Computed values

PBEsol (partly with r²SCAN force constants) + T-matrix and Boltzmann transport run on 4H-SiC, Cr replacing Si (Cr_Si), 4H polytype, 1×10²⁰ cm⁻³ neutral defects on hexagonal Si sites, 2 unpaired electrons each, orientational average (remark: the same calculation in r2SCAN missed its lab check; leaves out scattering by the defect's spin or reorientation; from a small supercell, whose images affect the defect strongly) finished: lattice thermal conductivity at 200 K = 422 W/(m K), lattice thermal conductivity at 400 K = 166 W/(m K), lattice thermal conductivity at 600 K = 109 W/(m K)